Compound; Space group; System; Functional; Remark; Result; measured
Mg3YNi8; R3m, #160; Cd_Mg defect (next to 4 Mg and 12 Ni), 1-in-12 replacement; HISS; -; density of states within about 0.4 eV of the Fermi level 0.530 states/eV per atom; -
NbVCu4; C2/m, #12; -; BEEF-vdW; -; "density of states within about 0.4 eV of the Fermi level 0.789 states/eV per atom; energy of mixing from NbCu2 and VCu2 in the Immm structure 3.736 meV/atom"; -
ZrNiSi; P4/nmm, #129; (001) slab, film 6.3 angstroms in thickness; PBEsol+DMFT; -; "largest lasting moment of a d shell in the paramagnet 0.012 μB; largest instantaneous moment of a d shell 0.995 μB; mass enhancement of the quasiparticles 1.071"; -
ordered In3Ga6As1.5Sb6.5Bi; Cm, #8; near configuration; PBEsol+D3(BJ); doubtful: it includes the strain energy of another functional's geometry; interaction energy of the pair (negative for attraction) -0.054 eV; -
VIr3In2; P4/mmm; (110) surface, 4.1 Å film; SevenNet-0 (machine-learned potential); -; surface energy 1.30 J/m2; -
Hf4SnC2Se; P-6m2; Cl substituting for Se, 1 in 4; GGA-PBEsol; -; density of states within about 0.4 eV of the Fermi level 0.299 states/eV per atom; -
K2LaO6At; Fm-3m, #225; I_At defect, 1-in-4 replacement; r²SCAN; -; "lattice constant a 8.628 Å; mean distance from the doped site to its 6 nearest neighbours 1.894 Å; change in volume per atom -1.428 %"; -
Mg2Co3O8; C2/m; -; HSE; -; net magnetic moment 0.23 μB/atom; -
Ti2Ru3Ni2Al3; C2/m, #12; -; GGA-PBEsol; -; lowest optical phonon at the zone centre (negative if imaginary) 135.8 cm⁻¹; -
Mo2RuSe4; P-1, #2; Nb_Mo defect (site 1 of 2), 1-in-8 replacement; HSE; -; "calculated widest gap near the Fermi level 0.899 eV; calculated gap between filled and empty levels 0.000 eV"; undoped Mo2RuSe4 (Chevrel phase, R-3): band gap 1.3 eV
Mn2Fe2Co; R-3m; -; vdW-DF3-opt1; -; density of states within about 0.2 eV of the Fermi level 1.499 states/eV per atom; -
Ba2SrBi2; P-3m1, #164; -; RPA@r2SCAN; doubtful: it includes the strain energy of another functional's geometry; energy of mixing from Sr3Bi2 and Ba3Bi2 in the P-3m1 structure 25.97 meV/atom; -